Calculated properties

r2SCAN gives Ge₂N₂O [Cmc2₁] (+1% uniaxial strain along [010]) a longest distance from O to its first shell of neighbours of 1.758 Å and a mean transverse strain of -0.143 %. HSE06 predicts that WAlO₄ [C2/m] (-2% biaxial strain in the (001) plane) has a longest distance from O to its first shell of neighbours of 2.002 Å and a strain normal to the (001) plane of 1.932 %. HSE06 gives Ta2O5 [Cmmm] (+2.4% biaxial strain in the (100) plane) a longest distance from O to its first shell of neighbours of 2.260 Å and a strain normal to the (100) plane of -1.627 %. r2SCAN gives Zr₃NiO [Cmcm] (-0.75% biaxial strain in the (010) plane) a longest distance from O to its first shell of neighbours of 2.295 Å and a strain normal to the (010) plane of 0.628 %. r2SCAN gives TiO2(B) [C2/m] (+0.5% uniaxial strain along [010]) a longest distance from O to its first shell of neighbours of 2.128 Å and a mean transverse strain of -0.149 %. r2SCAN gives Pb₃O₄ [Pbam] a longest distance from O to its first shell of neighbours of 2.536 Å. r2SCAN gives ordered Zr₀.₅Ti₀.₅O₂ [C2] (-3% biaxial strain in the (001) plane) a longest distance from O to its first shell of neighbours of 2.211 Å and a strain normal to the (001) plane of 4.019 %. HSE06 gives K2Li2PtO4 [C2/m] (+0.5% uniaxial strain along [001]) a longest distance from O to its first shell of neighbours of 2.066 Å and a mean transverse strain of -0.128 %. r2SCAN gives Ru₂CuPtO₈ [Immm] (-1% biaxial strain in the (100) plane) a longest distance from O to its first shell of neighbours of 2.025 Å and a strain normal to the (100) plane of 0.862 %. r2SCAN predicts that ordered KTa₀.₅Nb₀.₅O₃ [Imm2] has a longest distance from O to its first shell of neighbours of 2.117 Å. r2SCAN predicts that thortveitite (Sc₂Si₂O₇) (+1.2% biaxial strain in the (001) plane) has a longest distance from O to its first shell of neighbours of 1.634 Å and a strain normal to the (001) plane of -1.191 %. r2SCAN+D3(BJ) gives Sn₂O₃ [C2/m] (+1% biaxial strain in the (001) plane) a longest distance from O to its first shell of neighbours of 2.116 Å and a strain normal to the (001) plane of -0.333 %. r2SCAN+D3(BJ) predicts that dehydroxylated pyrophyllite (Al₂Si₄O₁₁) (+0.75% biaxial strain in the (001) plane) has a longest distance from O to its first shell of neighbours of 1.944 Å and a strain normal to the (001) plane of -0.060 %. r2SCAN+D3(BJ) predicts that Te₂O₃F₂ [P1̄] (-1% biaxial strain in the (001) plane) has a longest distance from O to its first shell of neighbours of 2.136 Å and a strain normal to the (001) plane of 0.430 %. r2SCAN predicts that α-Zn₂V₂O₇ (+3% biaxial strain in the (001) plane) has a longest distance from O to its first shell of neighbours of 1.778 Å and a strain normal to the (001) plane of -2.569 %. r2SCAN predicts that ordered Mg₀.₅Zn₀.₅O [Cmmm] (-0.5% biaxial strain in the (001) plane) has a longest distance from O to its first shell of neighbours of 2.008 Å and a strain normal to the (001) plane of 0.504 %.